Task: estimate the optB86b-vdW result for the P_{As} defect in Ti4AuAsN2 (P-6m2) (substituted fraction x = 1/4).
Answer: DOS near E_F (about ±0.4 eV) 0.521 states/eV per atom

Task: estimate the BEEF-vdW result for the V_{Mg}^{×} defect in MgRuCo2C (P4/mmm) (simulation box of 30 atoms).
Answer: DOS near E_F (about ±0.4 eV) 0.967 states/eV per atom, spin polarization near the Fermi level -49.88 %, net μ_spin per cell 13.07 μ_B and maximum local spin moment 1.041 μ_B

Q: What does BEEF-vdW give for the Si_{Zn}^{×} defect in LaZnAl2Si (I4mm) (simulation box of 25 atoms)?
A: The DOS near E_F (about ±0.4 eV) is 0.444 states/eV per atom.

Task: estimate the BLYP result for ZrCoGe (P4/nmm).
Answer: DOS near E_F (about ±0.4 eV) 0.774 states/eV per atom

Q: What does r²SCAN+SOC give for YIn15P16 (Im-3m)?
A: The DOS near E_F (about ±0.4 eV) is 0.441 states/eV per atom.

Q: What does PBEsol give for URu2Si2 (C2/m)?
A: The DOS near E_F (about ±0.4 eV) is 1.237 states/eV per atom and the maximum local spin moment is 1.583 μ_B.
When URu2Si2 (phase not stated) is measured, the ordered moment is 0.03 μB (for U, 3 K, neutron and x-ray diffraction).

Q: What does HSE06 give for Ta6SnPb (F4_132)?
A: The DOS near E_F (about ±0.4 eV) is 0.733 states/eV per atom.

Task: estimate the LDA result for HfTaS2Se2 (P2/m).
Answer: DOS near E_F (about ±0.4 eV) 0.387 states/eV per atom